Within rMS-RPBEl, In$_{2}$Au$_{4}$SbBi (Cccm) (remark: doubtful) is found to have a density of states within about 0.4 eV of the Fermi level of 0.400 states/eV per atom.
W$_{3}$GaC$_{2}$ (P6$_{3}$/mmc) (under biaxial strain of -2.4% in the (0001) plane, other dimensions fixed) was studied in TASK, where its density of states within about 0.4 eV of the Fermi level equals 0.559 states/eV per atom.
Within PBEsol, ScRhCoSi$_{2}$ (I$\bar{4}$m2) (remark: doubtful: it relaxed to a cell whose proportions differ from the given one's by over 8%) is found to have a density of states within about 0.4 eV of the Fermi level of 0.495 states/eV per atom.
Within r²SCAN+SOC, Ti2NbCu12 (I4/m) (at 10 GPa) is found to have a density of states within about 0.4 eV of the Fermi level of 0.509 states/eV per atom.
Within r²SCAN, Sc4NiIn3 (P4/mmm) (spins alternating (100) planes) is found to have a density of states within about 0.4 eV of the Fermi level of 0.706 states/eV per atom, a largest spin moment on one atom of 0.000 μB and an energy relative to the ferromagnetic start of 80.14 meV per Ni atom.
Pd$_{3}$Te$_{8}$ (R$\bar{3}$) was studied in rSCAN, where its density of states within about 0.4 eV of the Fermi level equals 0.513 states/eV per atom.
Nb$_{3}$HfO$_{8}$ (Pmmm) (uniaxial strain ε = +2% along [100]) was studied in vdW-DF-cx, where its density of states within about 0.4 eV of the Fermi level equals 0.516 states/eV per atom.
Within BEEF-vdW, NbRh2 (P63/mmc) is found to have a density of states within about 0.4 eV of the Fermi level of 1.210 states/eV per atom.
Within LDA, WMo$_{2}$CrC$_{4}$ (Pmm2) (Pmm2 ordering, 44% unlike pairs) is found to have a density of states within about 0.4 eV of the Fermi level of 0.261 states/eV per atom.
Within vdW-DF-C09, TaW$_{3}$S$_{8}$ (P$\bar{6}$m2) (cell parameters taken from TaW$_{3}$Se$_{8}$) (remark: doubtful) is found to have a density of states within about 0.4 eV of the Fermi level of 0.195 states/eV per atom.
TiZnCu₂Te₄ (Aem2, No. 39) was studied in r²SCAN, where its density of states within about 0.4 eV of the Fermi level equals 0.450 states/eV per atom, its spin polarisation near the Fermi level equals 36.88 % and its largest spin moment on one atom equals 0.274 μB.
trigonal W$_2$V$_2$STe$_7$ (P3m1) was studied in rev-vdW-DF2, where its density of states within about 0.4 eV of the Fermi level equals 0.424 states/eV per atom, its spin polarisation near the Fermi level equals -6.00 % and its largest spin moment on one atom equals 0.827 μB.